Task: estimate the r2SCAN result for RbLi2TeF (P4/mmm).
Answer: E_f -1.62 eV atom⁻¹

Task: estimate the PET-OMat-S (machine-learned potential) result for As4 C1 Sn2 (Aea2, orthorhombic).
Answer: E_f 0.44 eV atom⁻¹

Task: estimate the PBEsol+D3 result for As1 Au3 K1 Na2 Sb1 (R3m, rhombohedral).
Answer: E_f -0.31 eV atom⁻¹

Task: estimate the PET-OMat-S (machine-learned potential) result for ordered Cd₀.₂₅Hg₀.₇₅S₀.₂₅Te₀.₇₅ (Amm2, orthorhombic).
Answer: E_f -0.23 eV atom⁻¹

Q: What does r2SCAN+SOC give for Sn6S5Se (P-3m1)?
A: The E_f is -0.40 eV atom⁻¹.

Task: estimate the MACE-MPA-0 (machine-learned potential) result for Bi2 Br1 In1 O4 (P4/mmm, tetragonal).
Answer: E_f -1.47 eV atom⁻¹

Task: estimate the r2SCAN result for Hf2 N3 W1 (Immm, orthorhombic).
Answer: E_f -1.23 eV atom⁻¹

Q: What does HSE06 give for ordered GeS₀.₂Se₀.₂Te₀.₆ (R3m, rhombohedral)?
A: The E_f is -0.04 eV atom⁻¹.

Experimentally, MgH2 (P42/mnm) has a formation enthalpy of -75.3 kJ/mol (rutile).
Task: estimate the PET-OMAD-S (machine-learned potential) result for tetragonal MgH₂.
Answer: E_f -0.21 eV atom⁻¹

Task: estimate the PBEsol result for Ba2 Cl1 N2 (C2/c, monoclinic).
Answer: E_f -1.35 eV atom⁻¹

Task: estimate the LDA result for C1 N2 Ta1 Ti2 (Cm, monoclinic) (remark: doubtful: it includes the strain energy of another functional's geometry).
Answer: E_f -1.23 eV atom⁻¹

Q: What does HSE06 give for Nb4TaCN4 (P-6m2)?
A: The E_f is -1.09 eV atom⁻¹.

In the lab, As1 Ga1 O4 (P3121) shows a formation enthalpy of -240.6 kcal/mol (298 K).
Task: estimate the r2SCAN result for As1 Ga1 O4 (Cmmm, orthorhombic).
Answer: E_f -1.62 eV atom⁻¹

Task: estimate the r2SCAN result for Al1 Au1 Ca1 Mg1 (Cmc2₁, orthorhombic).
Answer: E_f -0.58 eV atom⁻¹

Q: What does PBEsol give for B3 In1 P2 Sb2 (Cmm2, orthorhombic)?
A: The E_f is 0.33 eV atom⁻¹.

Q: What does PBEsol give for ordered ZrPtGe₀.₅Si₀.₅ (R3m, rhombohedral)?
A: The E_f is -1.05 eV atom⁻¹.